r2SCAN+rVV10 gives a Pd substitutional on Sb in antimonselite (Sb2Se3) (substitutional on Wyckoff letter c (multiplicity 4), selenium coordination number 5, mean neighbour distance 2.84 Å) a Pd–Se nearest-neighbour bond length for charge -3 of 2.43 Å and an off-centre displacement of the Pd atom at charge -3 of 1.43 Å.
DD-RSH-CAM predicts that Pd at an interstitial site in rocksalt PbSe has a Pd–Se nearest-neighbour bond length for charge 0 of 2.68 Å.